When AsLi4P3Zn4 in P-43m, No. 215 is calculated with PBE, the compression modulus is 61 GPa.
When HgI4Li2 in P-42m, No. 111 is calculated with PBE, the compression modulus is 10 GPa.
We ran MACE-MPA-0 (machine-learned potential) on Li2NbO6Ta in R-3, No. 148 and found that its compression modulus is 141 GPa.
When AlIn2PSb2 in Cm, No. 8 is calculated with PET-OMAD-S (machine-learned potential), the compression modulus is 51 GPa.
We ran PET-MAD-S 1.6 (machine-learned potential) on BeGeAs2 in P3m1 and found that its compression modulus is 68 GPa.
When L12-ordered NiPd3 is calculated with PBEsol, the compression modulus is 205 GPa.
When Fe9MnN3Ti2 in P-3m1, No. 164 is calculated with MACE-MPA-0 (machine-learned potential), the compression modulus is 190 GPa.
We ran PBE on Ge3N8Si3 in Cc, No. 9 and found that its compression modulus is 190 GPa.
When L10 AuPd is calculated with PET-OMAD-S (machine-learned potential), the compression modulus is 177 GPa.
We ran EAM (force field) on Mo3Ni2 in C2/m and found that its compression modulus is 157 GPa.
We ran PBEsol on Cd2STe in Pmn21 and found that its compression modulus is 50 GPa.
When Ir2NiRuSi8 in Cmmm, No. 65 is calculated with PET-OMat-S (machine-learned potential), the compression modulus is 165 GPa.